Ni2Ga in #194 by DFT-r2SCAN => area fraction of {0001} facets in the Wulff shape 5.7 %
tantalum monosulfide in #187 by DFT-r2SCAN (remark: with most of the surface rearranged) => area fraction of {0001} facets in the Wulff shape 28.1 %
LaHg5 in #189 by DFT-r2SCAN => area fraction of {0001} facets in the Wulff shape 14.1 %
Sc2CH2 in #164 by DFT-r2SCAN => area fraction of {0001} facets in the Wulff shape 43.2 %
LiCaNi2Ge2 in P-3m1 by DFT-r2SCAN => area fraction of {0001} facets in the Wulff shape 7.3 %
VCrGeC in P-3m1 by DFT-r2SCAN => area fraction of {0001} facets in the Wulff shape 14.1 %
Ta3Se4 in #176 by r²SCAN+rVV10 => area fraction of {0001} facets in the Wulff shape 0.0 %